First-principles data

| Formula | System | Method | Remark | Result |
|---|---|---|---|---|
| bare TiN(100) surface | reaction Ru(cymene)(chd) → Ru(chd)* + cymene* (Ru(cymene)(chd) = (1,3-cyclohexadiene)(p-cymene)ruthenium) at a full inhibitor layer of acetic acid (bound by AcOH → C2H3O2* + ½ H2; 5.6 per nm²), less one molecule per cell,, in-plane cell area 1.78 nm², pressure of the gas 10 Pa | transition-state theory on r²SCAN+rVV10 | not checked against measurements; from a constrained structure, not a true saddle; the final products' energy is unknown; with estimated vibrations | log10 of the net rate per site in s⁻¹, ignoring competing reactions (150 °C) -50.2; log10 of the net rate per site in s⁻¹, ignoring competing reactions (250 °C) -41.1; log10 of the net rate per site in s⁻¹, ignoring competing reactions (350 °C) -34.9 |
| bare Ru(0001) | reaction HfCl4 → HfCl3* + Cl* at a full inhibitor layer of butyltrihydroxysilane (bound by Si(nBu)(OH)3 → SiC4H11O3* + ½ H2; 5.1 per nm²), 1.57 nm² cell | r²SCAN+rVV10 | not checked against measurements; the inhibitors move aside, over an unknown barrier; the top may be a constrained point on the way into the layer; the top of the way in, as none of the reaction's own was located | transition-state energy (relative to the separated reactants) 0.20 eV; shift of the transition-state energy by the inhibitor (inhibited less uninhibited surface, each at its best site) 3.02 eV |